Simulation summary

HSEsol predicts that a P dopant on a Si site (PSi) (next to 3 Ge and 1 Si) in ordered Si0.5Ge0.5 (P3m1, no. 156) (substituted fraction x = 1/12) (remark: doubtful) has a total spin magnetic moment of the cell of 0.500 Bohr magnetons and a max. atomic spin moment m_s of 0.007 Bohr magnetons. revPBE predicts that a N dopant on an O site (NO) (site 3 of 4) in LuYSi2O7 (C2, no. 5) (7.14% N doping) has a total spin magnetic moment of the cell of 1 Bohr magnetons and a max. atomic spin moment m_s of 0.653 Bohr magnetons. r2SCAN gives a neutral Cl vacancy defect (VCl) (13-fold site) in ordered Ba0.75Ca0.25FCl (I4mm, no. 107) (cell size N_atoms = 24) a total spin magnetic moment of the cell of 1 Bohr magnetons and a max. atomic spin moment m_s of 0.019 Bohr magnetons. HSE06@PBE gives a Pb dopant on an In site (PbIn) in InRb3S3 (C2/m, no. 12) (substituted fraction x = 1/4) a total spin magnetic moment of the cell of 1 Bohr magnetons and a max. atomic spin moment m_s of 0.125 Bohr magnetons. PBE gives a neutral P vacancy defect (VP) (site 3 of 6) in AlIn5P6 (P3m1, no. 156) (cell size N_atoms = 36) (remark: doubtful) a total spin magnetic moment of the cell of 0.334 Bohr magnetons and a max. atomic spin moment m_s of 0.021 Bohr magnetons. r2SCAN gives a B dopant on a Si site (BSi) (site 2 of 5) in SnSi5Ge6 (P3m1, no. 156) (substituted fraction x = 1/20) (remark: doubtful) a total spin magnetic moment of the cell of 0.000 Bohr magnetons and a max. atomic spin moment m_s of 0.000 Bohr magnetons. PBE gives a neutral N vacancy (site 5 of 8) in GeSi2N4 (Pm) (28-atom cell) (remark: doubtful) a total spin magnetic moment of the cell of 0.415 Bohr magnetons and a max. atomic spin moment m_s of 0.050 Bohr magnetons. PBEsol predicts that a Zn dopant on an In site (ZnIn) in GaInO3 (R32, no. 155) (substituted fraction x = 1/8) has a total spin magnetic moment of the cell of 0.999 Bohr magnetons and a max. atomic spin moment m_s of 0.087 Bohr magnetons. r2SCAN gives a neutral Cd vacancy defect (VCd) (site 5 of 5) in Cd5MgS3Se3 (P3m1, no. 156) (cell size N_atoms = 36) (remark: doubtful: the moment doesn't fit the electron count, so bands are partly filled on this k-mesh) a total spin magnetic moment of the cell of 1.523 Bohr magnetons and a max. atomic spin moment m_s of 0.234 Bohr magnetons. r2SCAN gives a Se dopant on a P site (SeP) in TiPI (P3m1, no. 156) (substituted fraction x = 1/9) a total spin magnetic moment of the cell of 1 Bohr magnetons and a max. atomic spin moment m_s of 0.163 Bohr magnetons. LDA predicts that a neutral Al-on-P antisite defect (AlP) in AlBNP (R3m, no. 160) (cell size N_atoms = 28) (remark: doubtful) has a total spin magnetic moment of the cell of 0.201 Bohr magnetons and a max. atomic spin moment m_s of 0.018 Bohr magnetons. PBE predicts that a neutral S vacancy defect (VS) in NbTl3S2Se2 (Fmm2, no. 42) (cell size N_atoms = 32) has a total spin magnetic moment of the cell of 2 Bohr magnetons and a max. atomic spin moment m_s of 0.995 Bohr magnetons. LDA predicts that an In dopant on a Si site (InSi) in Hf3Si3N8 (R3, no. 146) (substituted fraction x = 1/6) has a total spin magnetic moment of the cell of 1 Bohr magnetons and a max. atomic spin moment m_s of 0.333 Bohr magnetons. HSE06 predicts that Ge substituting for P (next to 1 Al and 3 In) in CuPt-ordered InAlP2 (R3m) (under -2.4% of biaxial strain in the (0001) plane ({111} on the underlying cubic axes), 25% Ge) (remark: doubtful) has a total spin magnetic moment of the cell of 0.000 Bohr magnetons and a max. atomic spin moment m_s of 0.000 Bohr magnetons. PBE predicts that O substituting for F in cubic perovskite KNiF3 (Pm-3m) (16.7% O) (remark: not the ground state; doubtful: the moment doesn't fit the electron count, so bands are partly filled on this k-mesh) has a total spin magnetic moment of the cell of 3.71 Bohr magnetons and a max. atomic spin moment m_s of 1.365 Bohr magnetons. PBE+U gives a N dopant on an O site (NO) (site 1 of 3) in ordered Hf0.25Ti0.75O2 (C222, no. 21) (substituted fraction x = 1/24) a total spin magnetic moment of the cell of 1 Bohr magnetons and a max. atomic spin moment m_s of 0.658 Bohr magnetons. PBEsol predicts that a Ti dopant on a Sc site (TiSc) (site 1 of 2) in ordered Sc0.6In0.4N (C2/m, no. 12) (16.7% Ti doping) (remark: doubtful: the moment doesn't fit the electron count, so bands are partly filled on this k-mesh) has a total spin magnetic moment of the cell of 0.524 Bohr magnetons and a max. atomic spin moment m_s of 0.267 Bohr magnetons. r2SCAN+D3(BJ) gives a Ge dopant on a P site (GeP) (next to 1 Ga and 3 In) in ordered In0.5Ga0.5P (R3m, no. 160) (6.25% Ge doping) (remark: doubtful: the moment doesn't fit the electron count, so bands are partly filled on this k-mesh) a total spin magnetic moment of the cell of 0.556 Bohr magnetons and a max. atomic spin moment m_s of 0.125 Bohr magnetons. AM05 gives a neutral Ge vacancy in beta-Ge3N4 (P63/m) (28-atom cell) a total spin magnetic moment of the cell of 4 Bohr magnetons and a max. atomic spin moment m_s of 0.982 Bohr magnetons. HSE06@PBE gives an O dopant on a F site (OF) (site 3 of 3) in InBF4 (Pnma, no. 62) (substituted fraction x = 1/16) (remark: doubtful) a total spin magnetic moment of the cell of 1 Bohr magnetons. r2SCAN gives a neutral Cl vacancy in Cs2Tl2Cl3F3 (R3m) (30-atom cell) a total spin magnetic moment of the cell of 1 Bohr magnetons and a max. atomic spin moment m_s of 0.159 Bohr magnetons. LDA gives a Sn dopant on a Mn site (SnMn) in MnInO3 (P63/mmc, no. 194) (25% Sn doping) (remark: not the ground state) a total spin magnetic moment of the cell of 11.44 Bohr magnetons and a max. atomic spin moment m_s of 3.483 Bohr magnetons. PBEsol gives a N dopant on an O site (NO) (site 2 of 6) in ordered Ga2Sn0.5Si0.5O5 (Amm2, no. 38) (3.33% N doping) a total spin magnetic moment of the cell of 1 Bohr magnetons and a max. atomic spin moment m_s of 0.547 Bohr magnetons. revTPSS predicts that a neutral H interstitial in wurtzite MgTe (P63mc) (36-atom cell) (remark: doubtful: the moment doesn't fit the electron count, so bands are partly filled on this k-mesh) has a total spin magnetic moment of the cell of 0.500 Bohr magnetons and a max. atomic spin moment m_s of 0.048 Bohr magnetons.